Computed values

formula	symmetry	theory	remark	result
HgBi₂	P-3m1	r2SCAN+rVV10	with spin-orbit coupling	energy relative to competing phases 61 meV atom⁻¹
Cu₂HgGeTe₂S₂	C2	DFT (r2SCAN)	with spin-orbit coupling	energy relative to competing phases 61 meV atom⁻¹
YBi₃S₆	R-3	r2SCAN+rVV10	with spin-orbit coupling	energy relative to competing phases 89 meV atom⁻¹
Sc₈C₃N	R-3m	DFT (r2SCAN)	-	energy relative to competing phases 2 meV atom⁻¹; DOS at the Fermi level 0.44 per eV per atom